DFT results

crystal, symmetry, case, method, surface energy [J/m²]
Ga2SbBi, R3m, "(11-20) surface, 8.9 Å film", PBE, 0.4